Calculated properties

Calculations on NH3 adsorbed on a full inhibitor layer of bis(dimethylamino)dimethylsilane (bound by SiMe2(NMe2)2 + H* → SiC4H12N* + C2H7N; 0.7 per nm²) on methylated amorphous SiO2 (a model of SiOCH), with 2.8 Si-CH3 and 1.4 OH per nm² (1.45 nm² cell) with HSE06-D3(BJ)//r2SCAN+rVV10 (remark: r2SCAN+rVV10 missed its lab check on layers' densities and losses; one patch of a glass that a learned potential made; the slab may have a lower form) yield a molecular adsorption energy (negative if bound) of -0.36 eV.
With RPBE//r2SCAN+rVV10, we obtain for (2,4-dimethylpentadienyl)(ethylcyclopentadienyl)ruthenium adsorbed on bare W(110) (1.13 nm² cell) (remark: not checked against measurements; crowded by its periodic images; the adsorbed molecule has a nearly broken bond) a molecular adsorption energy (negative if bound) of -0.89 eV.
Calculations on Mo(CO)6 adsorbed on a full inhibitor layer of butylamine (bound by BuNH2 → C4H11N*; 1.7 per nm²) on NH2/NH-terminated amorphous Si3N4 (4.3 NH2/nm², 4.3 NH/nm²) (1.16 nm² cell) with rev-vdW-DF2//r2SCAN+rVV10 (remark: not checked against measurements; one patch of a glass that a learned potential made; the slab has a lower form) yield a molecular adsorption energy (negative if bound) of -0.47 eV.
Calculations on dichlorobis(cyclopentadienyl)hafnium adsorbed on a full inhibitor layer of acetic acid (bound by AcOH → C2H3O2* + ½ H2; 7.6 per nm²) on bare Ru(0001) (1.57 nm² cell) with rev-vdW-DF2//r2SCAN+rVV10 (remark: not checked against measurements) yield a molecular adsorption energy (negative if bound) of -0.39 eV.
Calculations on W(CO)6 adsorbed on amorphous Al2O3 with 7.2 OH per 100 Å² of surface (1.11 nm² cell) with rev-vdW-DF2//r2SCAN+rVV10 (remark: not checked against measurements; includes a surface proton's move; one patch of a glass that a learned potential made; the slab has a lower form) yield a molecular adsorption energy (negative if bound) of -0.61 eV.
Calculations on bis(cyclopentadienyl)ruthenium adsorbed on a full inhibitor layer of butanal (bound by butanal → C4H7O* + ½ H2; 5.6 per nm²), less one molecule per cell, on pristine TiN(100) (1.78 nm² cell) with r2SCAN+rVV10 (remark: not checked against measurements) yield a molecular adsorption energy (negative if bound) of -0.65 eV.